MgHf2Ta2C2 (P6_3/mmc, no. 194) by r2SCAN meta-GGA => mean atomic volume 15.9 A^3/atom
SrNi(SeO4)2 (R-3, no. 148) by r²SCAN+U => mean atomic volume 12.7 A^3/atom
FeHf2ZrN5 (Pbam, no. 55) by r2SCAN meta-GGA => mean atomic volume 12.7 A^3/atom
Y3TiO6 (C2/m, no. 12) by r²SCAN+U => mean atomic volume 12.9 A^3/atom
IrO(NO3)2 (P1) by r²SCAN+rVV10 => mean atomic volume 14.2 A^3/atom
Y2MgPdO5 (P2/c, no. 13) by r2SCAN meta-GGA => mean atomic volume 13.4 A^3/atom
GeSe2 (C2/m), no spin by r²SCAN+rVV10 => mean atomic volume 26.6 A^3/atom
Mo7Si3 (I-4m2, no. 119) by r2SCAN meta-GGA => mean atomic volume 14.4 A^3/atom
Th2HfZr3Se6S6 (Pm, no. 6) by r²SCAN+rVV10 => mean atomic volume 26.4 A^3/atom
Sr3TaO5 (R-3, no. 148) by r2SCAN meta-GGA => mean atomic volume 16.3 A^3/atom
B20 PtGa by r2SCAN meta-GGA => mean atomic volume 14.9 A^3/atom
Mg5P2Te2 (R-3m, no. 166) by r²SCAN+rVV10 => mean atomic volume 22.9 A^3/atom
La5Rh3Se2 (Cmmm, no. 65) by r2SCAN meta-GGA => mean atomic volume 26.5 A^3/atom
Sr2TaP2 (P-42_1m, no. 113) by r2SCAN meta-GGA => mean atomic volume 25.1 A^3/atom
YAl3Se6 (P2/m) by r²SCAN+rVV10 => mean atomic volume 27.1 A^3/atom
YIrO4 (P2_1/c, no. 14) by r2SCAN meta-GGA => mean atomic volume 12.1 A^3/atom